In2PbGeTe2 (space group #8)
functional: HISS
remark: doubtful: it includes the strain energy of another functional's geometry
alloy formation enthalpy from the R-3m parent compounds InGeTe and InPbTe: -5.309 meV/atom